Simulation summary

MnFeCo in P-3m1, trigonal / r2SCAN / energy lowering from the most stable collinear to a spiral spin structure 9.8 meV per magnetic atom
CuIn2Ge2N5 in Pna2_1, orthorhombic / r2SCAN / formation enthalpy -0.05 eV atom⁻¹
TlPd2TiO5 in P-3m1, trigonal / r2SCAN / formation enthalpy -1.43 eV atom⁻¹
K4AgCuGeF12 in I4_1md, tetragonal / r2SCAN+U / ρ_calc 3.47 g cm⁻³ / energy relative to competing phases 25 meV/atom
TiTa2Co9 in P4/mmm / r2SCAN / ρ_calc 11.08 g cm⁻³ / energy relative to competing phases 35 meV/atom / atomisation energy per atom 5.36 eV atom⁻¹ / Fermi-level density of states 0.68 per eV per atom
Zn2Ti3O8 in P3, trigonal, (10-10) surface / r2SCAN (remark: perhaps lowered by a distortion) / surface energy γ 0.76 J m⁻²
TaPt2B in P2_1/m, monoclinic / r2SCAN / cell volume per atom 13.4 Å³/atom
o'-P2O5 in Pnma, (100) surface / r2SCAN+rVV10 / valence band maximum below the vacuum level 9.92 eV
Lu2Ta3ReRu9Sn5 in I-4m2, tetragonal / r2SCAN / ρ_calc 13.07 g cm⁻³ / energy relative to competing phases 14 meV/atom / atomisation energy per atom 6.12 eV atom⁻¹ / Fermi-level density of states 0.03 per eV per atom
VF4 in P21/c / r2SCAN / largest site-resolved magnetic moment 0.74 Bohr magnetons / saturation magnetization 0.00 T / ferromagnetic stabilization energy relative to the lowest competing magnetic order -10 meV per magnetic atom
HfN in R-3m, rhombohedral, (01-18) surface / PBEsol / surface energy γ 2.28 J m⁻²
ordered K0.5Na0.5Se in P-42_1m, tetragonal / r2SCAN+rVV10 / ρ_calc 2.74 g cm⁻³ / atomisation energy per atom 2.79 eV atom⁻¹
Fe3MoO6 in Ia-3, cubic / r2SCAN+U (remark: the magnetic order is undecided) / net spin moment 0.00 μB/atom
CuNiF7 in P-1, triclinic / r2SCANh / net spin moment 0.00 μB/atom
K2Hg3Sn2 in R-3m, (11-23) surface / r2SCAN+rVV10 / surface energy γ 0.32 J m⁻²
Nb2V5O10 in P-1, triclinic / r2SCAN / compression modulus 92 GPa
Fe4Ni2Pt in Cmmm, orthorhombic / r2SCAN / largest site-resolved magnetic moment 3.19 Bohr magnetons / saturation magnetization 1.85 T / magnitude of the spin polarisation of the Fermi-level density of states 58 % / ferromagnetic stabilization energy relative to the lowest competing magnetic order 12 meV per magnetic atom
ordered Hf0.5Zr0.5O in P-6, hexagonal / r2SCAN / compression modulus 217 GPa
V5Fe10Ga4Si in I4/m, tetragonal / r2SCAN / shear modulus 101 GPa / modulus of elasticity 250 GPa
WNiRu in P2_1/m, monoclinic / r2SCAN / ρ_calc 14.38 g cm⁻³ / energy relative to competing phases 33 meV/atom / atomisation energy per atom 6.33 eV atom⁻¹ / Fermi-level density of states 0.58 per eV per atom
FeBi in P-1, triclinic / r2SCAN+rVV10 / formation enthalpy 0.05 eV atom⁻¹
Sn2VO3(BO3) in P21/c / r2SCAN+rVV10 / cell volume per atom 14.1 Å³/atom
CaMgGe2 in I4/mmm, tetragonal / r2SCAN / net spin moment 0.00 μB/atom
Sc2ZrO5 in Cmcm / r2SCAN / formation enthalpy -3.79 eV atom⁻¹
Cu2MgSiTeSe3 in Cm, monoclinic / r2SCAN / shear modulus 25 GPa / modulus of elasticity 66 GPa
Mg2TiNbO5N in P1 / HSE06 / computed E_g 4.12 eV
GaTiN in P4/nmm, tetragonal / r2SCAN / computed E_g 0.00 eV
Ti2Zn3Si in Cmcm / r2SCAN / formation enthalpy -0.37 eV atom⁻¹
VCu2Bi in P4_2/mmc, tetragonal / r2SCAN+rVV10 / net spin moment 0.00 μB/atom
Sr2Ca2Ru5Os3As8 in P2, monoclinic / r2SCAN / net spin moment 0.00 μB/atom
Ba2Sb2Te5 in P2_12_12_1, orthorhombic, no spin / HSEsol / cell volume per atom 35.4 Å³/atom
CuIrO3 in P2/m, monoclinic / r2SCAN / largest site-resolved magnetic moment 0.58 Bohr magnetons / saturation magnetization 0.00 T / magnitude of the spin polarisation of the Fermi-level density of states 0.00 %